gaseous GaH(NH3), name: amminehydridogallium; ωB97M-V//ωB97X-D3(BJ); cation relaxation energy (E_relaxed − E_neutral geometry): -0.37 eV
Sc-doped rutile TiO₂ with 2 Sc replacing Ti and 1 O vacancy per 8 formula units, most energetically favorable configuration examined, (101) film epitaxially constrained to the SnO₂ lattice, symmetry P1, ideal rutile parent-cell axes; PBEsol on r2SCAN+rVV10 geometries (remark: this method missed its lab check); a-axis high-frequency permittivity ε∞: 5.62; optical dielectric constant along the b axis: 5.65; electronic (ion-clamped) permittivity along c: 6.40
Ti(NH₃)I₄* dissociation into TiI₄* and NH₃* on the N/Ti-terminated TiN(100) surface; harmonic transition-state theory on r2SCAN+rVV10//rev-vdW-DF2 (remark: the same calculation in rev-vdW-DF2 missed its lab check on barriers; no saddle, and the path may rise further); log10 k_fwd (s⁻¹) at 200 °C: -5.8; log10 k_fwd (s⁻¹) at 300 °C: -2.2; log10 k_fwd (s⁻¹) at 400 °C: 0.4
gaseous GaH2(OH2)⁻, singlet, in loosely held pieces, anion of: aquadihydridogallium; ωB97X-D3(BJ); zero-point energy: 0.905 eV; lowest harmonic vibrational frequency: 100 1/cm; harmonic wavenumber of the highest-frequency mode: 3720 1/cm
elementary step Mo(OH)F₄* + * → MoOF₄* + H* on Mo(110); harmonic transition-state theory on rev-vdW-DF2 (remark: this method missed its lab check on barriers); log10 k_fwd (s⁻¹) at 200 °C: 5.8; log10 k_fwd (s⁻¹) at 300 °C: 7.2; log10 k_fwd (s⁻¹) at 400 °C: 8.2; log10 kb (s⁻¹ per site, unit coverages) at 300 °C: -0.2
rhombohedral calcium iridium silicide (CaIr₃Si₇) (R-3c), r²SCAN geometry; r²SCAN; ballistic conductance per unit area across the (0001) plane: 0.185 ×10¹⁵ S/m²; ballistic conductance per unit area across the (10-10) plane: 0.263 ×10¹⁵ S/m²; ballistic conductance per unit area across the (11-20) plane: 0.266 ×10¹⁵ S/m²; ballistic conductance per unit area across the (10-11) plane: 0.255 ×10¹⁵ S/m²
the reaction MoH2Cp2* → MoH2(cyclo[CCHCHCHCH])(Cp)* + H* on Si-terminated Mo3Si(110); rev-vdW-DF2; TS C···H distance (bond cleavage): 1.33 Å; imaginary frequency of the transition state (magnitude, rigid slab): 218 1/cm; q_ads(TS), net Bader charge: -0.81 e; ZPE correction to the forward barrier: -0.12 eV
corundum (Al₂O₃), Zr atom occupying an Al lattice site, net charge +1 per defect, number density 1 x 10^20/cm^3, scattering by free charge carriers excluded; PBEsol (partly with r2SCAN force constants) + T-matrix and Boltzmann transport (remark: the same calculation in r2SCAN missed its lab check on dopants that give free carriers); mean phonon-defect scattering rate at 2 THz (mass perturbation only): 0.58 ns⁻¹; mean phonon-defect scattering rate at 3 THz (mass perturbation only): 4.4 ns⁻¹; mean phonon-defect scattering rate at 4 THz (mass perturbation only): 30 ns⁻¹; mean phonon-defect scattering rate at 6 THz (mass perturbation only): 170 ns⁻¹; mean phonon-defect scattering rate at 8 THz (mass perturbation only): 76 ns⁻¹; mean phonon-defect scattering rate at 12 THz (mass perturbation only): 37 ns⁻¹
MoC (P-6m2), H migration by the interstitial mechanism, no tunneling, in the fastest direction, along [001]; RPBE + harmonic transition-state theory on rescaled r2SCAN geometries and vibrations (remark: not checked against measurements; the barrier along one axis is at rougher settings; one hop wasn't confirmed by a DFT saddle, so a barrier may be higher); base-10 logarithm of the diffusivity D (m²/s) at 100 °C: -10.2; base-10 logarithm of the diffusivity D (m²/s) at 400 °C: -8.2; base-10 logarithm of the diffusivity D (m²/s) at 800 °C: -7.2; Arrhenius activation energy Ea of diffusion at 400 °C: 0.34 eV; base-10 logarithm of the Arrhenius prefactor for diffusion in m²/s at 400 °C: -5.7
β-Si₃N₄(0001) surface terminated with 6.0 NH₂ and 6.0 NH per nm², band of the scissor of NH2 bonded to N (mixed with the wag of NH2 bonded to N; one mode per cell) at the reacting site after the step N-MoF5* + N2H4 → N-MoF4(NHNH2)* + HF (earlier: MoF6 binds at N-H and loses F as HF; one surface proton had also moved), 1.5 nm² per periodic cell; rev-vdW-DF2 (remark: such values missed their lab check in r2SCAN+rVV10; the product may have lower forms); harmonic frequency: 1573 1/cm
amorphous In-Ga-Zn-O (In:Ga:Zn = 4:2:3), O atom (bonded to 3 In and 1 Zn; 3.47 Å from the defect) at interstitial H (charge -1; as a hydroxyl; nearest metals In at 2.6 Å, In at 2.8 Å, Zn at 2.8 Å, In at 2.9 Å and Zn at 3.0 Å); LAK on r2SCAN geometries (remark: such values missed their lab check; a learned potential made the glass; it may ionize in a larger cell; metals trap two of the electrons, and in HSE06 such forms are almost never as stable as charge +1); ¹⁷O quadrupolar coupling constant C_Q: 2.59 MHz
Si2CN4 (Aea2), Al on C's site, with chemical potentials relative to the elements of -3.26 eV for Al and 0 eV for C; r2SCAN with HSE06 band edges (remark: the host itself is unstable; the chemical potentials are unsure; not converged with the cell's size; an unsure finite-size correction; not checked against measurements); defect formation energy ΔHD,q (q = +3, EF = EV): 2.29 eV